Simulation summary

Crystal; Space group; Case; Theory; Remark; Result
trigonal TiMoN2; P3m1; -; r2SCAN; -; "DOS within ~0.2 eV of EF 0.394 states/eV per atom; mean magnitude of the group velocity on the Fermi surface 2.497 10⁵ m/s"
hexagonal Li6CSe; P-6m2; at 3 GPa; r2SCAN; -; DOS within ~0.2 eV of EF 0.086 states/eV per atom
SbVSe4; P-6m2; -2% biaxial strain in the (0001) plane; PBE+D3(BJ); -; net magnetization 0.2 μB per atom
cubic CoPt; Pm-3m; at 4 GPa; LDA; doubtful: it includes the strain energy of another functional's geometry; enthalpy with the P-6m2 phase taken as zero 141.8 meV/atom